GGA-PBE gives a neutral missing S atom (v<sub>S</sub>) (next to 4 Al) in Al4 Cu1 In1 S8 (R3m, rhombohedral) (28-atom cell, from the pure elements) an E<sub>f</sub> of 3.66 eV. PET-OMAD-S (machine-learned potential) gives neutral interstitial Ta (Ta<sub>i</sub>) in C1 Ta1 Ti1 (Imma, orthorhombic) (24-atom cell, from the pure elements) an E<sub>f</sub> of 7.73 eV. GGA-PBEsol predicts that a neutral missing O atom (v<sub>O</sub>) (site 3 of 6) in K3 Nb2 O9 Ta1 (P4mm, tetragonal) (30-atom cell, from the pure elements) (remark: doubtful: it includes the strain energy of another functional's geometry) has an E<sub>f</sub> of 5.94 eV. GGA-PBE gives a neutral missing In atom (v<sub>In</sub>) in indium monochloride (InCl) (Cmcm, orthorhombic) (24-atom cell, In-rich) (remark: doubtful: it includes the strain energy of another functional's geometry) an E<sub>f</sub> of 0.62 eV. GGA-PBE predicts that a neutral missing N atom (v<sub>N</sub>) in titanium(III) nitride (TiN) (I4/mmm, tetragonal) (under +3% of biaxial strain in the (001) plane, 32-atom cell, Ti-rich) has an E<sub>f</sub> of -0.95 eV. GGA-PBE predicts that neutral C at an interstitial site (C<sub>i</sub>) in manganous sulfide (MnS) (I-4m2, tetragonal) (under +2% of biaxial strain in the (001) plane, 32-atom cell, Mn-rich) has an E<sub>f</sub> of 3.79 eV. r2SCAN meta-GGA predicts that a neutral missing N atom (v<sub>N</sub>) in aluminium nitride (AlN) (36-atom cell, N-rich) has an E<sub>f</sub> of 6.79 eV. GGA-PBE predicts that a neutral missing O atom (v<sub>O</sub>) (site 1 of 6) in Hf1 O8 Zr3 (Pmm2, orthorhombic) (24-atom cell, from the pure elements) has an E<sub>f</sub> of 5.78 eV. vdW-DF-cx gives neutral interstitial P (P<sub>i</sub>) in Al1 As1 In1 P1 (R3m, rhombohedral) (under -1.5% of biaxial strain in the (0001) plane (on the ordered crystal's own axes), 28-atom cell, from the pure elements) (remark: doubtful: it includes the strain energy of another functional's geometry) an E<sub>f</sub> of 2.61 eV. GGA-PBE predicts that a neutral B vacancy in GaBBi2 (P3m1) (36-atom cell, from the pure elements) has an E<sub>f</sub> of -2.39 eV. MACE-MPA-0 (machine-learned potential) predicts that a neutral As antisite on the Al site (As<sub>Al</sub>) (site 2 of 2) in Al2 As5 B2 Ga1 (Imm2, orthorhombic) (50-atom cell, from the pure elements) has an E<sub>f</sub> of 1.60 eV. DFT-LDA predicts that a neutral missing S atom (v<sub>S</sub>) (next to 3 Sn) in Pt1 S2 Se2 Sn1 (P3m1, trigonal) (24-atom cell, from the pure elements) (remark: doubtful: it includes the strain energy of another functional's geometry) has an E<sub>f</sub> of 1.65 eV.